formula & symmetry & system & theory & remark & A$_{iso}$(¹¹⁵In) [MHz] & ¹¹⁵In anisotropic HF coupling A$_{aniso}$ (A∥ = A$_{iso}$ + 2A_aniso) [MHz] \\
\hline
bixbyite In2O3 & Ia-3 & interstitial O, charge -1, spin 1/2, about C1 symmetry, nucleus: In with 6 O at 2.14 to 2.23 Å, 3.64 Å from the atom with the most spin & hybrid DFT (HSE06) & this charge is never the stable one; the isotropic part lacks core polarization & -55.7 & 0.96 \\
InGaZnO4 & P2/m & Hf on In's site next to a vacancy of In, Ga and Zn ordered in rows, charge -1, spin 1/2, on the In site with 6 O at a mean 2.19 Å and the In site with 6 O at a mean 2.19 Å, about C1 symmetry, nucleus: In with 6 O at 2.14 to 2.22 Å, 5.07 Å from the atom with the most spin & PBEsol on HSE06 geometries & the isotropic part lacks core polarization & -5.48 & 0.22 \\